Task: estimate the BEEF-vdW result for OsCl₄ (osmium(IV) chloride) [No. 65] (+1% (001) biaxial strain).
Answer: magnetic moment 0.00 Bohr magnetons per atom

Q: What does PBEsol give for CrO [P42/mmc] (on the lattice of CuO)?
A: The magnetic moment is 1.51 Bohr magnetons per atom.

Task: estimate the OFR2 result for Ba₂CuF₆ [No. 139].
Answer: magnetic moment 0.11 Bohr magnetons per atom

Task: estimate the rMS-RPBEl result for CrPd₂ [No. 11] (+2.4% (001) biaxial strain).
Answer: magnetic moment 0.00 Bohr magnetons per atom

Q: What does OFR2 give for MnRh₂WO₈ [No. 65] (-2.4% (100) biaxial strain)?
A: The magnetic moment is 0.25 Bohr magnetons per atom.

Q: What does TM give for MnSi₆ [No. 63] (fixed MnAl₆ cell)?
A: The magnetic moment is 0.27 Bohr magnetons per atom.

Q: What does MS2 give for CoAl (cobalt monoaluminide) [No. 198] (fixed PtAl cell)?
A: The magnetic moment is 0.56 Bohr magnetons per atom.

Task: estimate the r²SCAN result for CuBa₂Fe₂N₃ [No. 15].
Answer: magnetic moment 0.00 Bohr magnetons per atom

Q: What does r2SCAN+rVV10 give for HfMn2Ni9 [P4/mmm] (-0.75% uniaxial strain along [100])?
A: The magnetic moment is 0.93 Bohr magnetons per atom.

Q: What does PBEsol give for L10 PtMn (+2% (100) biaxial strain)?
A: The magnetic moment is 0.00 Bohr magnetons per atom.

Q: What does LDA give for Mn₅Pt [No. 65]?
A: The magnetic moment is 0.00 Bohr magnetons per atom.

Task: estimate the PBEsol result for Fe₅PtCoNi₃ [No. 99] (-0.8% (001) biaxial strain).
Answer: magnetic moment 1.68 Bohr magnetons per atom